DFT-HSE06 predicts that the (110) chalcopyrite-ordered Ga2AsSb surface (film 6.3 angstroms in thickness) has a theoretical E_gap of 0.6 eV. In the lab, bulk GaAs0.5Sb0.5 (alloy, F-43m) shows a band gap of 0.81 eV.
vdW-DF-cx gives a (100) slab of MoCs2OF5 (approximately 10 Å thick, {110} in cubic notation, with chlorine replacing the outermost fluorine) a theoretical E_gap of 0.7 eV.
HISS gives TiF (R-3m) a theoretical E_gap of 0.0 eV.
PBEsol+DMFT gives the (110) GaNiO3 surface (R-3) (film 8.0 angstroms in thickness) a theoretical E_gap of 0.5 eV.
DFT-HSE06 gives Hf2S3 (C2/m) a theoretical E_gap of 0.0 eV.
PBEsol+D3 predicts that the (100) GaInSSe surface (Pmn21) (film 11.7 angstroms in thickness) has a theoretical E_gap of 1.3 eV.
DFT (LDA) gives the (010) TiSi surface (Cmcm) (film 4.7 angstroms in thickness) a theoretical E_gap of 0.0 eV. In experiments on bulk TiSi (Pnma), the band gap is 0 eV (metallic, no gap).
DFT-HSE06 gives Mn5Ta4Ti (P4/mmm) a theoretical E_gap of 0.0 eV.
DFT-HSE06 gives the (11-20) Y4SnC2Bi surface (P-6m2) (film 3.6 angstroms in thickness) (remark: doubtful) a theoretical E_gap of 0.5 eV.
DFT-HSE06 predicts that the (110) surface of Cu5Al4 (I4/mmm) (16.7 Å film) has a theoretical E_gap of 0.0 eV.
DFT-HSE06 predicts that SnO2 (P63/mmc) has a theoretical E_gap of 3.6 eV. When SnO2 (rutile, P42/mnm) is measured, the band gap is 3.5 eV.
PBEsol+DMFT gives FeCo (P-6m2) a theoretical E_gap of 0.0 eV. Experiment gives FeCo (phase not stated) a band gap of 0 eV (metallic, no gap).
MS-PBEl gives Ag4SiSe4 (Cm) a theoretical E_gap of 0.4 eV.
MGGAC predicts that a (100) film of BaYb2NiO5 (about 7 Å thick, with Pt for the outermost Ni) (remark: 4f levels left out) has a theoretical E_gap of 0.6 eV.
TM predicts that the (311) fcc Ag surface (film 15.9 angstroms in thickness) has a theoretical E_gap of 0.0 eV. In experiments on bulk Ag (Fm-3m), the band gap is 0 eV (a metal, no gap).
DFT-HSE06 gives FeNb2TaZr2 (C2/m) a theoretical E_gap of 0.0 eV.
DFT-HSE06 predicts that Ga3PAs2 (C2221) has a theoretical E_gap of 1.7 eV.
SG4 predicts that the (100) TiHf2Ge2 surface (P4/mbm) (film 10.3 angstroms in thickness) has a theoretical E_gap of 0.0 eV.
HSE12s gives the (110) BiAu3Mg2 surface (P4/mmm) (film 7.1 angstroms in thickness) a theoretical E_gap of 0.0 eV.
DFT-HSE06 gives the (010) surface of VTaO4 (P21/c) (7.0 Å film) a theoretical E_gap of 2.7 eV.
DFT-r2SCAN gives WMoBaO6 (P312) a theoretical E_gap of 0.0 eV.
HSE12 predicts that the (010) Zn3Se2Te surface (Cc) (film 6.1 angstroms in thickness) has a theoretical E_gap of 3.2 eV.
HISS gives Sn5AuSb4 (I4/mmm) a theoretical E_gap of 0.0 eV.
HSEsol predicts that AuIn (P63/mmc) has a theoretical E_gap of 0.0 eV. In the lab, AuIn (phase not stated) shows a band gap of 0 eV (a metal, no gap).